Computed values

According to DFT-LDA, the (010) surface of BaSnS3 (Pnma) (7.9 Å film) has a computed smallest direct gap of 1.338 eV.